Calculations on B1 barium telluride ((001) plane strained biaxially by -0.75%) with DFT-r2SCAN yield a lowest optical phonon at the zone centre (negative if imaginary) of 91.25 cm⁻¹, a mean lattice thermal conductivity at 300 K of 9.072 W/(m K), a lattice thermal conductivity across the c axis at 300 K of 9.498 W/(m K), a lattice thermal conductivity along the c axis at 300 K of 8.219 W/(m K) and a mean lattice thermal conductivity at 300 K with a single isotope of each element of 9.393 W/(m K). As measured, unstrained BaTa2O6 (orthorhombic) has a band gap of 4.1 eV. Calculations on BaTa2O6 in P-31m (+3% biaxial strain in the (11-20) plane) with DFT-PBEsol yield a computed band gap of 4.28 eV. With DFT-PBEsol, we obtain for Ta5Sn in Cmmm (remark: without LO-TO splitting) a highest zone-center phonon of 213 cm⁻¹. Calculations on rhombohedral SnZrFeLiO₆ in No. 146 with DFT-PBEsol (remark: not the ground state) yield a volume of 11.2 Å³ per atom. Calculations on tetragonal Al₅P₄As in No. 82 with DFT-PBEsol yield a hole mass (harmonic mean over directions) of 0.325 m_e, a shear modulus (Hill average) of 44.41 GPa, a Young's modulus (Hill average) of 113.2 GPa, an elastic constant C11 of 133.8 GPa and an elastic constant C12 of 53.87 GPa. Calculations on trigonal Mg₅SrP₄ in No. 164 with DFT-PBEsol yield a formation energy of -0.81 eV per atom. With DFT-r2SCAN, we obtain for rhombohedral TaLaSrBaO₆ in No. 146 a density of 6.757 g/cm³, a mean distance to the nearest neighbour of 2.158 Å, a lattice constant a of 6.115 Å, a lattice constant c of 14.59 Å, a mean distance from Ba to its 3 nearest neighbours of 2.652 Å and a mean distance from Sr to its 3 nearest neighbours of 2.559 Å. With DFT-HSE06, we obtain for triclinic GeC₂N₂S₂ in No. 2 a computed smallest direct gap of 2.892 eV.